Calculated properties

| crystal | system | theory | remark | result |
|---|---|---|---|---|
| gas-phase DEA reaction MoF₅(SH) + e⁻ → MoF₄(SH) + F⁻ | - | ωB97M-V//ωB97X-D3(BJ) | not checked against measurements | thermochemical threshold energy at 0 K -0.50 eV |
| interstitial F impurity in the subsurface of Mo(321) (stepped) | 1.8 F atoms/nm², lowest-energy site within 2.15 Å below the surface | rev-vdW-DF2 | a host atom moved far off its site | height of F above the clean surface's top atoms -2.36 Å; distance from F to the nearest Mo 2.14 Å; Bader charge of F -0.80 e |